{"formula": "CaPt5", "sg": "#191", "case": "(10-11) facet, top layer Pt, then Pt and CaPt2", "xc": "r2SCAN", "WF [eV]": 4.86}
{"formula": "zinc-blende GaP", "sg": "F-43m", "case": "O on P's site next to O on P's site", "xc": "r2SCAN", "metastable (2+/+) thermodynamic transition level above the valence band edge [eV]": 0.58, "metastable (-/2-) thermodynamic transition level above the valence band edge [eV]": 1.74}
{"formula": "hafnium indium carbide MAX phase", "sg": "#194", "xc": "r2SCAN", "density of states at the Fermi energy including spin-orbit interaction [per eV per atom]": 0.23}
{"formula": "CeNiAs", "sg": "#187", "xc": "r2SCAN", "magnetic moment [μ_B/atom]": 0.34}